1. Sn2SiGe3Se12 in P1: r2SCAN calculated band-gap energy 1.5 eV
2. CuCN in P6mm, (11-20) in-plane biaxial strain of +2.4%: r2SCAN average volume per atom 16 A^3/atom